1. amorphous InGaZnO₄ cooled from the melt at 270 K/ps, Zn atom (bonded to 4 O; 2.62 Å from the defect) at interstitial H (charge +1; as a hydroxyl; nearest metals Zn at 2.6 Å, Zn at 2.6 Å, Zn at 2.7 Å, In at 2.9 Å and Ga at 3.1 Å): HSE06 on r2SCAN geometries (remark: such values missed their lab check; a learned potential made the glass; the sign means little, as η is near 1) C_Q(⁶⁷Zn) -22.1 MHz